[PBEsol ΔSCF on r2SCAN+rVV10 geometries] bare Ru(0001), surface Ru atom (bonded to 9 Ru, and to Cl of the adsorbate; level with the adsorbate-free surface's top heavy atom; one of 2 alike) beside intact adsorbed PCl3, coverage 0.99 per nm² (remark: its lab check passed, but had no case like this; at best metastable, as a reacted form is lower): core-level Ru 3d5/2 binding energy (from the Fermi level, calibrated to one measured line) = 279.77 eV, core-level Ru 3d5/2 binding-energy shift (relative to the substrate's own line) = -0.22 eV